HISS predicts that the neutral Va_S defect (site 2 of 4) in LiMoS₂ (P1̄, #2) (supercell of 32 atoms) has a computed width of the largest electronic gap close to EF of 1.077 eV and a computed electronic gap between occupied and empty levels of 1.077 eV. WC gives S substituting for N (3-fold site) in SrN6 (Fddd) (1 in 36) (remark: doubtful) a computed width of the largest electronic gap close to EF of 0.999 eV. r2SCAN predicts that the Nb_Zn defect in O₃SiZn (Ibam, #72) (with 12.5% niobium) has a computed width of the largest electronic gap close to EF of 3.122 eV and a computed electronic gap between occupied and empty levels of 0.000 eV. SOGGA predicts that F₆HfV (Fm3̄m, #225) has a computed width of the largest electronic gap close to EF of 1.542 eV and a computed electronic gap between occupied and empty levels of 1.542 eV. GFN1-xTB (tight binding) gives Fe substituting for Si (site 3 of 3) in 6H-SiC (P63mc) (1 in 24) (remark: doubtful) a computed width of the largest electronic gap close to EF of 0.912 eV. Experiment gives undoped SiC (6H, P63mc) a band gap of 2.9 eV. PBEsol0 gives the neutral Sᵢ defect in AuNaO₈S₂ (P2₁/c, #14) (supercell of 48 atoms) (remark: doubtful) a computed width of the largest electronic gap close to EF of 2.654 eV. r2SCAN gives the F_O defect (site 2 of 4) in monoclinic Ba₂CoO₇Si₂ (1 out of 28) (remark: doubtful) a computed width of the largest electronic gap close to EF of 0.599 eV. HSE06 gives the P_Ru defect in Ba₂LaO₆Ru (P1̄, #2) (1 out of 4) (remark: not the ground state) a computed width of the largest electronic gap close to EF of 2.303 eV, a computed electronic gap between occupied and empty levels of 2.303 eV, a cell spin magnetic moment of 9 μ_B and a maximum local spin moment of 1.870 μ_B. HISS predicts that Ga₃In₄Sb₇ (Cm, #8) has a computed width of the largest electronic gap close to EF of 0.311 eV and a computed electronic gap between occupied and empty levels of 0.311 eV. HISS gives the Be_Zn defect in ilmenite-type GeO₃Zn (R3̄, #148) (1 out of 8) a computed width of the largest electronic gap close to EF of 5.705 eV and a computed electronic gap between occupied and empty levels of 5.705 eV. AK13 gives Hf₂S₈SnTi (P3m1, #156) a computed width of the largest electronic gap close to EF of 0.961 eV and a computed electronic gap between occupied and empty levels of 0.961 eV. HSE06 predicts that O₆Ra₂SbSc (Fm3̄m, #225) has a computed width of the largest electronic gap close to EF of 5.176 eV and a computed electronic gap between occupied and empty levels of 5.176 eV. AM05 gives CsCuCdSe2 (Cmme) a computed width of the largest electronic gap close to EF of 1.694 eV and a computed electronic gap between occupied and empty levels of 1.694 eV. r2SCAN gives AgLa₃S₇Sn (P6₃, #173) a computed width of the largest electronic gap close to EF of 2.400 eV and a computed electronic gap between occupied and empty levels of 2.400 eV. r2SCAN predicts that CaHfO₅Si (C2/c, #15) has a computed width of the largest electronic gap close to EF of 5.588 eV and a computed electronic gap between occupied and empty levels of 5.588 eV. HSE06+D3 gives HfS₂Se₂Zr (P2₁/m, #11) a computed width of the largest electronic gap close to EF of 1.361 eV and a computed electronic gap between occupied and empty levels of 1.361 eV.